{"compound": "bare Al(111) surface", "system": "surface Al atom (bonded to 6 Al, and to C of the adsorbate; 0.5 Å above the adsorbate-free surface's top heavy atom) beside the adsorbed product of the step Pt(MeCp)Me3 → Pt(MeCp)Me2* + Me*, θ = 0.91 nm⁻²", "method": "PBEsol ΔSCF on r2SCAN+rVV10 geometries", "remark": "its lab check passed, but had no case like this; the product may have lower forms", "core-level Al 2p3/2 binding energy (from the Fermi level, calibrated to one measured line) [eV]": 72.60, "core-level Al 2p3/2 binding-energy shift (relative to the substrate's own line) [eV]": -0.04}
{"compound": "bare NiAl (110) substrate", "system": "surface Al atom (bonded to 6 Ni and 4 Al, and to O of the adsorbate; 0.1 Å above the adsorbate-free surface's top heavy atom) beside intact adsorbed phenol, θ = 1.08 nm⁻²", "method": "RPBE ΔSCF on r2SCAN+rVV10 geometries", "remark": "its lab check passed, but had no case like this; its calibration, in a metal, may not carry over", "core-level Al 2p3/2 binding energy (from the Fermi level, calibrated to one measured line) [eV]": 72.78}
{"compound": "fluorinated monoclinic HfO2(-111), with 18.3 F per nm²", "system": "Al atom (bonded to 2 C and Cl, and to F of the surface) of intact adsorbed AlMe2Cl, coverage 0.76 per nm²", "method": "PBEsol ΔSCF on r2SCAN+rVV10 geometries", "remark": "its lab check passed, but had no case like this; the surface is metastable, as it has a lower form; its calibration, in a metal, may not carry over; a bond of the surface opens", "core-level Al 2p3/2 binding energy (from the vacuum level of the adsorbate-free surface, calibrated to one measured line) [eV]": 79.56}
{"compound": "bare AlN (10-10) substrate", "system": "surface Al atom (bonded to 4 N; 0.1 Å above the adsorbate-free surface's top heavy atom) beside reacted F2 (split into 2 × F (on Al)), θ = 1.08 nm⁻²", "method": "HSE06 ΔSCF on r2SCAN+rVV10 geometries", "remark": "its lab check passed, but had no case like this; its calibration, in a metal, may not carry over; other products may be lower", "core-level Al 2p3/2 binding energy (from the vacuum level of the adsorbate-free surface, calibrated to one measured line) [eV]": 78.28}